CuCdSeSO₈ (space group Cm, monoclinic) by MACE-MPA-0 (machine-learned potential) (remark: doubtful: the cell and its end members may not have kept one structure) => energy of mixing from Cd2SeSO8 and Cu2SeSO8 in the Amm2 structure 2.036 meV/atom